Simulation summary

Within r²SCAN, Ba₂NiZn₄ in I4/mmm is found to have an unscreened intraband plasma energy of 2.54 eV, an unscreened plasma energy (minimum over polarisation directions) of 2.34 eV, a lowest volume plasmon energy E_p of 9.40 eV, a solar-weighted absorptance of an optically thick sample of 53 %, a light transmittance τ_v of a 10 nm layer of 34 % and a bandwidth of hyperbolic dispersion of 0.00 eV.
Within r2SCAN+rVV10, C₁₂H₁₀N₂NiO₄ in C2/c is found to have a Ni NQCC (absolute value) of 5.27 MHz and a highest-frequency Ni NQR line of 2.63 MHz.